crystal & symmetry & case & method & result \\
\hline
InLa4S3 & Pm-3m & compare: mixture & RPBE & RPBE equilibrium volume 28.89 Å³ per atom; formation energy computed using the RPBE functional -1.582 eV per atom \\
KMoO3 & Pm-3m & compare: mixture & RPBE & RPBE equilibrium volume 12.62 Å³ per atom; formation energy computed using the RPBE functional -1.833 eV per atom; highest RPBE on-site magnetic moment 0.00 Bohr magnetons \\
Cr2O5Si & I41/amd & compare: mixture & RPBE & RPBE equilibrium volume 11.30 Å³ per atom; formation energy computed using the RPBE functional -2.119 eV per atom; highest RPBE on-site magnetic moment 2.34 Bohr magnetons \\
InO4W & Pnma & compare: mixture & RPBE & RPBE equilibrium volume 20.72 Å³ per atom; formation energy computed using the RPBE functional -1.822 eV per atom \\
Ge2Li3Sn & Cmcm & compare: mixture & RPBE & RPBE equilibrium volume 19.87 Å³ per atom; formation energy computed using the RPBE functional -0.215 eV per atom \\
NOTi3 & R-3 & compare: mixture & RPBE & RPBE equilibrium volume 11.54 Å³ per atom; formation energy computed using the RPBE functional -1.613 eV per atom \\